Task: estimate the r2SCAN+rVV10 result for rhombohedral ThNaS2 [No. 166].
Answer: crystal density 5.65 g cm⁻³, decomposition energy ΔEd (compound minus competing phases) 82 meV/atom, atomization energy per atom 5.28 eV per atom and total DOS at the Fermi energy 0.64 per eV per atom

Q: What does Boltzmann equation in r2SCAN+U give for RhTiSbO6 [P42nm] (temperature: 300)?
A: The average lattice thermal conductivity at 300 K from the Boltzmann transport equation with r2SCAN+U is 22.43 W/mK, the smallest principal value of the lattice thermal conductivity tensor at 300 K from the Boltzmann transport equation with r²SCAN+U is 21.52 W/mK, the ratio of maximum to minimum directional lattice thermal conductivity at 300 K from the Boltzmann transport equation with r2SCAN+U is 1.13, the r2SCAN+U BTE mode-averaged phonon linewidth normalized by frequency at 300 K is 0.92 % and the coherence fraction κC/κL at 300 K (r2SCAN+U, BTE) is 1.85 %.

Q: What does r2SCANh give for monoclinic Ti4BiCa2NaO12 [No. 6]?
A: The computed Eg^dir is 3.79 eV, the computed band gap with SOC is 3.79 eV, the crystal density is 5.02 g cm⁻³ and the decomposition energy ΔEd (compound minus competing phases) is 9 meV/atom.

Task: estimate the DD-r2SCANH with spin-orbit coupling result for Ca7Ge4Cl28 [P-1].
Answer: computed VBM–CBM gap 7.10 eV

Q: What does PBEsol give for monoclinic CdPt5Ra4 [No. 12]?
A: The net magnetization is 0.00 μB per atom.

Experiment gives LaTe (Fm-3m) a formation enthalpy of -279.2 kJ/mol (298 K, Knudsen effusion mass spectrometry).
Q: What does PBEsol give for hexagonal lanthanum monotelluride (LaTe) [No. 187]?
A: The ΔEf is -1.49 eV per atom.

Task: estimate the r2SCAN result for hexagonal Y3LaSrGe3O13 [No. 173].
Answer: mean atomic volume 13.5 Å3/atom

Q: What does r2SCAN give for tetragonal Ni2CaSrH6 [No. 129]?
A: The width of the transparency window above the lowest plasmon is 0.00 eV, the width of the spectral range with hyperbolic behavior is 0.00 eV, the CIELAB chroma C*ab is 8, the L* value is 49, the a* is 1 and the CIE 1976 colour parameter b* is -8.